Simulation summary

Formula	Space group	System	Theory	Average volume per atom [A^3/atom]
InGaN2	P3m1, #156	-0.5% [11-20] uniaxial strain	GGA-PBEsol	13
MnGa4	Im-3m, #229	+1.2% biaxial strain parallel to (001)	PET-OMat-S (machine-learned potential)	18
Y2ScAlN4	P2/m, #10	under 2 GPa	SevenNet-l3i5 (machine-learned potential)	12
PtCuAl	P3m1, #156	-	GGA-PBEsol	14
Cr3Pd7Au2	Pmmn	-	GGA-PBE	15
HfZr3C4	C2/m, #12	-	GGA-PBE	13
CsRbCd2F6	Fm-3m, #225	+1% [111] uniaxial strain	GGA-PBE	19
Ga5AlN6	R3, #146	-1% [0001] uniaxial strain	r²SCAN	11